Computed values

Calculations on B-doped Mo(111) (one substitutional dopant, site 0.7 Å below the surface) with RPBE on rescaled rev-vdW-DF2 geometries (remark: the same calculation in rev-vdW-DF2 missed its lab check on pure metals) yield a formation energy of substitutional B at the Mo site relative to BH3(g) − 3/2 H2(g) and Mo(s) of -0.32 eV and a segregation energy relative to the equivalent site 5.2 Å below the surface (negative if this site is favored) of -1.68 eV.

With RPBE//rev-vdW-DF2, we obtain for CH3OH adsorbed on NiAl(110) exposing both Al and Ni atoms (remark: the same calculation in rev-vdW-DF2 missed its lab check) an adsorption energy ΔE_ads (exothermic negative) of -0.21 eV and an E_f [CH4(g)/H2O(g)/H2(g) reference] of 1.08 eV.

Calculations on a C atom (bonded to 3 H and Si; one of 2 alike) of intact adsorbed SiMe2(NMe2)2 on hydroxylated monoclinic ZrO2(-111) surface (4.5 bridging OH/nm²) (coverage 0.75 per nm²) with r2SCAN ΔSCF on r2SCAN+rVV10 geometries (remark: not checked against measurements; a bond of the surface opens) yield a carbon 1s core-level shift (CLS) vs. the C atom with 3 H and one Si as nearest neighbours in the free SiMe2(NMe2)2 molecule of -0.01 eV, a C 1s XPS binding energy shift due to initial-state effects, relative to C attached to 3 H and Si in bis(dimethylamino)dimethylsilane (BDMADMS) vapor of 0.91 eV and a C 1s final-state shift referenced to C bonded to 3 H and Si in the free Me2Si(NMe2)2 molecule of -0.92 eV.

Calculations on In2O3:Sn (Ia-3, 6.25% of In sites, [Sn] = 1.9×10²¹ cm⁻³) (periodic array of neutral dopants, site beside 6 O, at the undoped r2SCAN lattice, site symmetry -3, no spin-orbit coupling) with DFT-r2SCAN (remark: the same calculation in HSE06 missed its lab check; another form is close in energy, and other methods may prefer it) yield an E_F − E_V of 3.269 eV, an increase in the optical absorption threshold energy of 1.647 eV, an electron optical effective mass of 0.463 m_0 and an unscreened plasma frequency of 2.39 eV.

With r2SCAN+rVV10, we obtain for a C atom (in C3H7O; bonded to H, O and 2 C) of reacted iPrOH (split into C3H7O (on Si) and H (on O)) on dried non-crystalline SiO2 with strained, surface-exposed Si and free OH at an areal density of 1.4 nm⁻² (coverage 0.69 per nm²) (remark: one small patch, and a learned potential made the glass; the surface is metastable, as it has a lower form; other products may be lower) a C–H bond length of 1.10 Å, a C–O bond length of 1.46 Å, a C-C bond distance of 1.51 Å and a height above the topmost non-hydrogen atom of the adsorbate-free surface of 1.1 Å.

Calculations on dimethylbis(methylcyclopentadienyl)hafnium adsorbed on a full inhibitor layer of bis(dimethylamino)dimethylsilane (bound by SiMe2(NMe2)2 + H* → SiC4H12N* + C2H7N; 1.7 per nm²) on amorphous HfO2 with 6.7 OH per nm² (1.19 nm² cell, gas at 10 Pa) with transition-state theory on ωB97M-V//r2SCAN+rVV10 (remark: not checked against measurements; crowded by its periodic images; one patch of a glass that a learned potential made; with estimated vibrations) yield a log10 θ_mol,eq (fractional, non-reactive) at 250 °C of -7.5.

Calculations on Re_Si in 4H-silicon carbide in P6_3mc (on the hexagonal site of Si, net spin 1 μB at charge 0 and 0 μB at charge -1) with HISS (remark: such barriers missed their lab check, and real ones can be far lower) yield an E_b,n (classical, CC diagram, q = 0 before capture) of 0.16 eV and a Marcus-theory energy barrier to electron capture, initial charge 0 of 0.14 eV.

With DFT-r2SCAN, we obtain for an O atom (bonded to 1 Ga and 3 Zn; to 1 Ga and 2 Zn without the defect; 2.74 Å from the defect) at interstitial H (charge -1; as H on metal; nearest metals Zn at 1.6 Å, Zn at 1.8 Å, In at 2.7 Å, Zn at 3.2 Å and Zn at 3.6 Å) in a-InGaZnO4 cooled at a rate of 270 × 10¹² K/s (remark: not checked against measurements; a learned potential made the glass; the structure isn't a minimum in HSE06; usually not the lowest form at this charge; without the cell's charged background, about 0.2 eV higher per unit of positive charge; with the core hole its sign may differ) an initial-state chemical shift of the O 1s binding energy from its mean in the defect-free film of 0.06 eV and an O 1s binding energy shift in the initial-state approximation, relative to the same atom without the defect of -0.11 eV.